Simulation summary

Task: estimate the BEEF-vdW result for the (0001) surface of Pd3Cu (P63/mmc) (11.1 Å film).
Answer: density of states within about 0.2 eV of the Fermi level 1.381 states/eV per atom

Q: What does WC give for the (001) surface of TaW3Mo8 (Immm) (14.2 Å film)?
A: The density of states within about 0.2 eV of the Fermi level is 0.747 states/eV per atom.

Task: estimate the r2SCAN result for Zr3Co2Ga4 (C2/m).
Answer: density of states within about 0.2 eV of the Fermi level 0.612 states/eV per atom

Task: estimate the HSE06 result for MgLaNi2Ga2 (P-3m1).
Answer: density of states within about 0.2 eV of the Fermi level 0.452 states/eV per atom